Calculated properties

r²SCAN+rVV10 run on SbOF3 in P21/c finished: exfoliation energy = 17.2 meV/Å², exfoliation energy = 40 meV/atom, layer ionisation energy = 9.72 eV
r²SCAN with HSE06 band edges run on CdO in Fm-3m, interstitial O, in the growth that favours it most (remark: further charges may be stable) finished: formation energy with Fermi level in mid gap = 2.77 eV